[r²SCAN with HSE06 band edges] Zn contact to SiGe(001): barrier height ΦBn = 0.72 eV, barrier height ΦBp = 0.31 eV
[r²SCAN+rVV10 with HSE06 band edges] orthorhombic Mo2C(010) on top of trigonal SiO2(10-10) (remark: this method failed a lab check: a barrier's change between two metals on one substrate): barrier height ΦBn = 2.80 eV, barrier height ΦBp = 5.07 eV
[r²SCAN+rVV10 with HSE06 band edges] I4/mmm VNi3(101) on F-43m GaP(110) (remark: this method failed a lab check: a barrier's change between two metals on one substrate): barrier height ΦBn = 1.38 eV, barrier height ΦBp = 0.83 eV
[r²SCAN+rVV10 with HSE06 band edges] Cd(0001)/ML MoSSe (S side down) contact (remark: this method failed a lab check: a barrier's change between two contacts, against spectra): barrier height ΦBn = 0.197 eV, barrier height ΦBp = 1.751 eV
[r²SCAN with HSE06 band edges] ZrMo2 contact to Si(001) (remark: this method failed its lab check): barrier height ΦBn = 0.31 eV, barrier height ΦBp = 0.81 eV
[r²SCAN+rVV10 with HSE06 band edges] Co(0001)/Y2Si2O7(110): barrier height ΦBn = 2.50 eV
[r²SCAN with HSE06 band edges] Ta2B on ZnO(0001) (remark: this method failed its lab check): barrier height ΦBn = -0.80 eV, barrier height ΦBp = 3.30 eV
[r²SCAN+rVV10 with HSE06 band edges] orthorhombic YGe3(010) on top of zinc-blende AlSb(100) (remark: this method failed a lab check: a barrier's change between two metals on one substrate): barrier height ΦBn = 1.08 eV, barrier height ΦBp = 0.47 eV
[r²SCAN with hybrid band edges] amorphous Ge0.5Si0.5O1.22N0.52/4H-SiC (remark: a learned potential made the glass; this method failed a lab check: barrier for electrons): electron injection barrier = 0.963 eV
[r²SCAN with HSE06 band edges] Ni3Sn4 contact to O-terminated diamond(001) (remark: this method failed its lab check): barrier height ΦBn = 3.92 eV, barrier height ΦBp = 1.37 eV
[r²SCAN+rVV10 with HSE06 band edges] tetragonal TiAlN2(001) [rock salt (100)] on top of orthorhombic Zn2SnO4(010) [spinel (110)] (remark: this method failed a lab check: a barrier's change between two metals on one substrate): barrier height ΦBn = -0.23 eV, barrier height ΦBp = 3.05 eV
[r²SCAN with HSE06 band edges] Ni2B contact to InGaP2(001) (remark: this method failed its lab check): barrier height ΦBn = 0.87 eV, barrier height ΦBp = 0.86 eV
[r²SCAN with HSE06 band edges] Pd2Ge contact to Ge(111): barrier height ΦBn = 0.63 eV, barrier height ΦBp = 0.03 eV
[r²SCAN+rVV10 with HSE06 band edges] α2-Ti3Al(0001) on top of hexagonal GaN(11-20) (remark: this method failed a lab check: a barrier's change between two metals on one substrate): barrier height ΦBn = 0.76 eV, barrier height ΦBp = 2.44 eV
[HSE06] Sc-for-Ni substitution at the NiSi/Si interface, NiSi(100) ∥ Si(111), 1.3×10¹⁴ per cm² (remark: another sort of site lies lower; an idealized interface; the same calculation in r2SCAN failed its lab check): Schottky barrier height for electrons = 0.54 eV, hole Schottky barrier height = 0.61 eV
[r²SCAN+rVV10 with HSE06 band edges] cubic PdCu3(100) on top of orthorhombic SrHfO3(010) (remark: this method failed a lab check: a barrier's change between two metals on one substrate): barrier height ΦBn = 2.61 eV, barrier height ΦBp = 3.14 eV